Simulation summary

BeCuGaSe3 (Cm), Cm order with 57% unlike pairs
functional: r²SCAN
E_form: -0.64 eV per atom

In3Al3P4As2 (P3m1, trigonal), +1% (0001) biaxial strain
functional: MS0
atomic volume: 24.3 Å³ per atom